Simulation summary

With r2SCAN+U, we obtain for the calcium vanadium oxide Ca₂V₃O₈ in #12 a computed band gap of 0.96 eV.
With r2SCAN meta-GGA, we obtain for the cesium calcium nickel chloride Cs₂CaNiCl₆ in #187 a computed band gap of 2.60 eV.
Calculations on ErIrSi3 in I4mm with DFT (PBE) (remark: 4f levels left out) yield a computed band gap of 0.00 eV.
With r2SCAN+rVV10, we obtain for the lithium iron sulfide Li₂FeS₂ in #156 a computed band gap of 0.61 eV.
With HSE06 hybrid DFT, we obtain for the cesium sodium gallium bromide Cs₂NaGaBr₆ in #225 a computed band gap of 2.68 eV.
With r2SCAN+rVV10, we obtain for the cesium scandium fluoride CsScF₄ in #127 a computed band gap of 6.88 eV.
Calculations on RbGd2CuO5 in P4/mbm with DFT (PBE) yield a computed band gap of 0.56 eV.
Calculations on the potassium sodium bromide KNaBr₂ in #166 with DFT (PBE) yield a computed band gap of 4.14 eV.